When double perovskite caesium silver indium bromide is calculated with r2SCAN, the mean atomic volume is 33.9 Å^3/atom.